compound  symmetry  case  functional  result
Mg5Zn3S4Se4  Cm  on the lattice of Cd5Zn3S4Se4  r2SCAN  calculated smallest direct gap 2.245 eV
hexagonal NbWSe₄  P6̄m2  biaxially strained by +1.2% in the (0001) plane  rev-vdW-DF2  DOS near EF (about ±0.2 eV) 0.481 states/eV per atom; energy difference ΔE with respect to the unstrained lattice 3.764 meV atom⁻¹; average in-plane normal stress (+ tensile, − compressive) 2.296 GPa
cubic TiSiO₄  F4̄3m  -  LDA  average volume per atom 20.3 Å3/atom
BiMnS3  C2/m  +2.25% biaxial strain in the (010) plane, other dimensions held  r2SCAN+rVV10  net magnetic moment μ 0.00 μB per atom
tetragonal FeCo₂Ni  P4/mmm  biaxially strained by +3.6% in the (001) plane  PBEsol  strain component in the direction normal to (001) -4.491 %
monoclinic ScInAl₄N₆  Cm  biaxially strained by -1.5% in the (010) plane  PBEsol  energy difference ΔE with respect to the unstrained lattice 5.189 meV atom⁻¹; average in-plane normal stress (+ tensile, − compressive) -4.321 GPa
orthorhombic TaNbRu₂Co₂  Imm2  uniaxially strained by -1.5% along [010]  r2SCAN  lattice parameter a 4.828 Å; b 4.932 Å; lattice parameter c 6.976 Å; ρ_calc 11.87 g/cc; average nearest-neighbor distance ⟨dNN⟩ 2.566 Å; min. Ta–1NN distance 2.837 Å
TiNbVN3  Imm2  -  TPSS  average volume per atom 9.9 Å3/atom
rhombohedral MnFe₃  R3̄m  biaxially strained by +1% in the (112̄0) plane  AM05  net magnetic moment μ 1.84 μB per atom
monoclinic RuPd₂NiSi₄  Pm  -  LDA  formation energy -0.64 eV per atom
monoclinic Ta₄NbVC₄  C2/m  -  PET-OMat-S (machine-learned potential)  average volume per atom 12.5 Å3/atom
monoclinic PbCa₃O₄  C2/m  -  PBEsol  ⟨d⟩ from the Pb site to its 6 NNs 2.558 Å